Calculated properties

Task: estimate the r2SCAN+rVV10 result for F-43m GaAs(110) on Pnma Na2S5(110).
Answer: interfacial work of separation 0.46 J/m^2, shortest nearest-neighbour distance across the interface 2.22 Å and dipole potential step across the interface 1.12 eV